Simulation summary

We ran WC on monoclinic Sc6InGaAl4N12 in Cm, monoclinic (remark: doubtful: it includes the strain energy of another functional's geometry) and found that its mixing enthalpy with respect to P3m1 Sc3GaAl2N6 and P3m1 Sc3InAl2N6 is -3.247 meV per atom.